Calculated properties

rutile SnO2 in P42/mnm, Ru on Sn's site, charge 0, spin 1, about D2h symmetry, nucleus: Sn with 6 O at 2.06 to 2.07 Å, 3.7 Å from the atom with the most spin, mean of 4 alike / PBEsol on HSE06 geometries (remark: the isotropic part lacks core polarization) / isotropic component of the tin-119 hyperfine tensor -25.2 MHz / axial component b of the tin-119 hyperfine tensor (A∥ = A_iso + 2b) 0.52 MHz